Calculated properties

crystal	space group	system	functional	remark	result
the reaction Ru(cod)(CO)3(g) + 22 O3(g) → Ru(s) + 8 CO2(g) + 3 CO(g) + 22 O2(g) + 6 H2O(g)	-	cod: 1,5-cyclooctadiene	CCSD(T) with measured sublimation enthalpies	-	ΔH(298 K) of reaction -80.15 eV
NH2/NH-terminated amorphous Si3N4 (4.3 NH2/nm², 4.3 NH/nm²)	-	reaction N-H* + Hf(OtBu)4 → N-Hf(OtBu)3* + tBuOH (Hf(OtBu)4 = tetrakis(tert-butoxo)hafnium) at a full inhibitor layer of acetylacetone (enol) (bound by Hacac + NH2* → C5H7O2* + NH3; 3.4 per nm²), 1.16 nm² cell	HSE06-D3(BJ)//r²SCAN+rVV10	not checked against measurements; from a constrained structure, not a true saddle; its edge-sharing tetrahedra may be unusually reactive; one patch of a glass that a learned potential made; other bonds change too; the slab has a lower form	saddle-point energy relative to the isolated reactants 7.56 eV; ΔETS, inhibited minus uninhibited surface, each at its best site 8.57 eV
PdSi	Pnma	Pd vacancy	r²SCAN	not checked against measurements; a lower path may exist	activation volume of migration along the c axis 5.2 Å3; ν* (Vineyard), ∥ c 51 THz; absolute value of the imaginary vibrational frequency at the transition state for the jump along the c axis 3.7 THz
adsorbate-free Al(111)	-	C atom (in C2H5Zn; bonded to 3 H and C) of reacted ZnEt2 (split into C2H5Zn (on Al) and C2H5 (on Al)), coverage 0.91 per nm²	r²SCAN ΔSCF on r²SCAN+rVV10 geometries	not checked against measurements; other products may be lower; a charge-transfer final state, so the main line may lie higher	shift in carbon 1s binding energy from that of C bonded to 3 H and C in diethylzinc (DEZ) vapor, once the pre-adsorption surface work function is added -1.76 eV; final-state (screening) part of the C 1s shift (relative to C bonded to 3 H and C in gaseous ZnEt2, after adding the adsorbate-free surface's work function) -1.80 eV